compound  space group  functional  average electron effective mass [mₑ]
InGa3Al4P8  R3m  DFT (PBEsol)  0.35